{"compound": "Rb6Hg3PbSn2", "space_group": "Cmcm", "system": "(001) surface", "method": "r2SCAN+rVV10", "specific surface energy [J/m2]": 0.12}
{"compound": "RbAu(221)", "space_group": "Pm3̄m", "method": "r2SCAN", "specific surface energy [J/m2]": 0.25}
{"compound": "Li2Ca2NdYF12", "space_group": "P3", "system": "(0001) surface", "method": "r2SCAN", "specific surface energy [J/m2]": 0.92}
{"compound": "Zr₅Os₃C(104)", "space_group": "P4/mmm", "method": "r2SCAN", "specific surface energy [J/m2]": 2.29}
{"compound": "MnAl3N4", "space_group": "Cm", "system": "(100) surface", "method": "r2SCAN", "specific surface energy [J/m2]": 1.92}
{"compound": "Ti2TaNb7Te16", "space_group": "P-6m2", "system": "(0001) surface", "method": "r2SCAN+rVV10", "specific surface energy [J/m2]": 0.65}
{"compound": "Fr₂Nd₂MgCdPo₆(021)", "space_group": "P2₁/m", "method": "r2SCAN+rVV10", "specific surface energy [J/m2]": 0.39}
{"compound": "Cu₄PdO₅(151)", "space_group": "Cccm", "method": "r2SCAN", "specific surface energy [J/m2]": 1.06}